| Crystal | Symmetry | Functional | Result |
|---|---|---|---|
| Sn2Ag2Ca2Ba | R-3m | r2SCAN | absorptive part of the interband relative permittivity at 0.5 eV 0.51; absorptive part of the interband relative permittivity at 0.75 eV 2.4; absorptive part of the interband relative permittivity at 1 eV 8.7; absorptive part of the interband relative permittivity at 1.25 eV 6.7; absorptive part of the interband relative permittivity at 1.5 eV 9.0; absorptive part of the interband relative permittivity at 2 eV 19 |
| YK3As2O6 | P-3m1 | r2SCAN | cell volume per atom 17.3 Å3/atom |
| CrN | I4/m | r2SCAN | intraband plasma frequency 2.91 eV; RMS Fermi velocity 2.91 ×10⁵ m/s; figure of merit ρ_0λ 17.9 ×10⁻¹⁶ Ω m²; minimum plasma energy ħω_p 1.75 eV; maximum Drude plasma frequency 4.40 eV; product of bulk resistivity and mean free path (ρ_0λ) along the optimal axis 7.68 ×10⁻¹⁶ Ω m² |
| AlCu2BiSe4 | I-42m | r2SCAN+rVV10 | electric field gradient V_zz at Se -8.77 ×10²¹ V/m²; asymmetry parameter η of the Se EFG tensor 0.96 |